First-principles data

| Formula | Symmetry | Case | Theory | Result |
|---|---|---|---|---|
| cubic Li2Se (lithium selenide) | #224 | - | DFT (r2SCAN) | hole mass (harmonic mean over directions) 3.066 m_e |
| rhombohedral Co-Ag-Al compound CoAgAl6 | #160 | - | DFT (PBEsol) | computed band gap 0.00 eV |
| trigonal Ba2SrAl2SnO9 | #164 | +2.25% (0001) biaxial strain | DFT (r2SCAN) | lattice constant a 5.724 Å; lattice constant c 6.753 Å; density 5.885 g/cm³; mean distance to the nearest neighbour 2.122 Å; shortest distance from O to its first shell of neighbours 1.945 Å; longest distance from O to its first shell of neighbours 2.083 Å |
| VS2H | R3m | +2% uniaxial strain along [1-100] | B1WC | computed band gap 1.82 eV |